Computed values

## Ag3AsSe4 [Pmn21], P on Se's site, site 4b at 0.24 0.63 0.5
r2SCAN+rVV10 with HSE06 band edges results
remark: further charges may be stable
number of unpaired spins in charge state 0: 1
number of unpaired spins in charge state -1: 0.00

## Bi₄Ge₃O₁₂ [I4̄3d], O-site vacancy
DD-RSH-CAM results
remark: further charges may be stable
(0/+2) CTL above the VBM: 2.88 eV
(0/+2) CTL below the CBM: 3.21 eV

## PdO₂ (palladium oxide) [P3̄m1]
r2SCAN+rVV10 results
formation energy from the elements: -0.5 eV atom⁻¹

## hexagonal La2O3 [P-3m1], interstitial F
r2SCAN with HSE06 band edges results
(-1/+1) CTL above the VBM: 1.31 eV
(-1/+1) CTL below the CBM: 3.97 eV

## Ca₃Ga₂N₄ (calcium gallium nitride) [C2/c], Ca-site vacancy, Wyckoff 4e, x = 0, y = 0.1, z = 0.25
r2SCAN with HSE06 band edges results
PL FWHM (300 K, electron capture, initial charge -1): 0.45 eV

## K2NiF4-type Ba₂ZrS₄, K-for-Ba substitution, growth conditions giving the lowest defect formation energy
r2SCAN+rVV10 with HSE06 band edges results
remark: The perfect crystal gains by a distortion that a defect or a carrier set off in another calculation, so it is probably unstable at 0 K, and these numbers are for the undistorted form
midgap formation energy: 0.63 eV

## NaCu(SO₄)F(100) [C2/c], top layer O, then O and NaCuSF, from the bulk band edges
HSE06 results
CBM depth below vacuum: 4.3 eV

## AgZnVO₄ (silver zinc vanadium oxide) [I4̄], Zn-on-Ag antisite
HSE06 results
remark: further charges may be stable
(0/+1) CTL above the VBM: 3.04 eV
(0/+1) CTL below the CBM: 0.72 eV

## 2H-AgAlO₂, F-for-O substitution, chemical potential limit: equilibrium with host decomposition phases
r2SCAN with HSE06 band edges results
remark: further charges may be stable
midgap formation energy: 1.31 eV

## ordered In₀.₇₅Ga₀.₂₅P(100) [P4̄3m], top layer half a layer of In, then 2 P
r2SCAN results
surface energy: 1.0 J/m2

## Ba₂InSbSe₅(100) [Cmc2₁], top layer Ba₂InSbSe₅, then Ba₂InSbSe₅
r2SCAN+rVV10 results
displacement of surface barium atoms away from the middle of the slab: -0.12 Å
displacement of surface indium atoms away from the middle of the slab: -0.36 Å
displacement of surface antimony atoms away from the middle of the slab: -0.32 Å

## anapaite (Ca₂Fe(PO₄)₂·4H₂O), (100) slab, top layer O, then H
r2SCAN+U results
displacement of surface oxygen atoms away from the middle of the slab: -0.08 Å

## monoclinic double perovskite Sr₂InNbO₆, N-for-O substitution, Wyck. 4e, frac. coords 0.19 0.21 0.46, defect's lowest-energy growth limit
r2SCAN with HSE06 band edges results
remark: further charges may be stable
charge-state +3 formation energy (EF at the VB maximum): -1.87 eV
charge-state +2 formation energy (EF at the VB maximum): -0.50 eV
charge-state +1 formation energy (EF at the VB maximum): 1.33 eV
charge-state 0 formation energy (EF at the VB maximum): 2.90 eV
charge-state -1 formation energy (EF at the VB maximum): 4.82 eV

## ordered MgSn₀.₅Si₀.₅P₂ [I4̄], Al-for-Mg substitution, Wyckoff site 2a, x = 0, y = 0, z = 0
HSE06 results
remark: further charges may be stable
(0/+1) CTL above the VBM: 2.28 eV
(0/+1) CTL below the CBM: 0.06 eV

## Mg₂B₂₄C(110) [P4̄n2], top layer B, then Mg, from the bulk band edges
r2SCAN results
ionisation energy: 4.5 eV

## Ho2In [P63/mmc], (0001) surface, ending in half a plane of Ho over HoIn
r2SCAN results
average surface stress (fxx + fyy)/2 (positive in tension): 0.9 N/m

## BaCuV₂O₇ (barium copper vanadium oxide) [Pnma], Cu/V site exchange, charge: 0
r2SCAN results
ΔE for site exchange of a nearby atom pair: 2.71 eV

## SrMg₃SiN₄ [I4₁/a], Co-for-Mg substitution, 16f (0.02, 0.41, 0.56)
r2SCAN with HSE06 band edges results
PL FWHM (300 K, electron capture, initial charge +1): 0.57 eV

## α-quartz GeO2 [P3121], vacancy of O next to interstitial H
r2SCAN results
remark: v_O–H_i(+3) may not be converged
metastable (+2/+3) CTL above the VBM: 1.68 eV

## half-Heusler ScNiSb, N-for-Sb substitution, growth conditions giving the lowest defect formation energy
r2SCAN with HSE06 band edges results
midgap formation energy: 5.39 eV

## beta-InSe, N-for-Se substitution
HSE06 results
(-1/0) CTL above the VBM: 0.49 eV
(-1/0) CTL below the CBM: 0.71 eV

## scheelite-type LuVO₄, Cl-for-O substitution
r2SCAN with HSE06 band edges results
(0/+1) CTL above the VBM: 2.85 eV
(0/+1) CTL below the CBM: 1.33 eV

## Zn(NO₃)₂·2H₂O(100) [P2₁/c], top layer O, then H, from the bulk band edges
HSE06 results
ionisation energy: 9.0 eV

## Al₂Se₃ (aluminum selenide) [Cc], (010) slab, top layer Al, then AlSe₃
r2SCAN results
average surface stress (fxx + fyy)/2 (positive in tension): -0.1 N/m

## HfTiO4 [P2/c], (10-1) surface, ending in O over HfTiO2
r2SCAN results
occupied surface-state energy referenced to the valence band top: 0.27 eV
average surface stress (fxx + fyy)/2 (positive in tension): 0.8 N/m

## TbZrSb (terbium zirconium antimonide) [I4/mmm], (103) slab, top layer half a layer of Zr, then Sb
r2SCAN+rVV10 results
work function φ: 3.8 eV

## YPt₂B (yttrium platinum boride) [P6₂22], (0001) slab, top layer B, then YPt₂
r2SCAN results
work function φ: 4.5 eV

## wurtzite CdTe [P63mc], Tb on Cd's site, in the growth that favours it most
r2SCAN+rVV10 with HSE06 band edges results
midgap formation energy: 0.86 eV

## ordered Ga₀.₂₅Al₁.₇₅O₃ [R3̄], Mg-for-Al substitution, 18f (0.0, 0.5, 0.15)
r2SCAN with HSE06 band edges results
remark: further charges may be stable
PL FWHM (300 K, electron capture, initial charge 0): 0.80 eV

## Mg₃P₂ (magnesium phosphide) [Ia3̄], P interstitial
r2SCAN with HSE06 band edges results
remark: further charges may be stable
(0/+3) CTL above the VBM: 0.73 eV
(0/+3) CTL below the CBM: 1.51 eV
(-1/0) CTL above the VBM: 1.54 eV
(-1/0) CTL below the CBM: 0.70 eV

## Ba₃AsN(110) [C2/m], top layer BaAs, then 2 Ba, from the bulk band edges
HSE06 results
CBM depth below vacuum: 1.4 eV

## Ti₃MoC₄ (titanium molybdenum carbide) [R3̄m], (011̄8) slab, top layer Ti₃MoC₄, then Ti₃MoC₄
r2SCAN results
surface energy: 1.6 J/m2